1. InGaZnO4 in P2/m, Hf on In's site next to a vacancy of In, with its cations ordered, in its lowest form at each charge: DD-r²SCAN (remark: not checked against measurements) transition level above valence band (-1/-2) 1.92 eV, pressure coefficient of the transition level's height above the valence band (-1/-2) -6 meV/GPa, pressure coefficient of the transition level's depth below the conduction band (-1/-2) 29 meV/GPa
2. W_N(inner) in freestanding 1L WSi2N4: rev-vdW-DF2 (remark: such values missed their lab check) transition level above valence band (-1/-2) 2.97 eV, transition level below conduction band (-1/-2) -0.89 eV, transition level relative to the vacuum level (-1/-2) -2.38 eV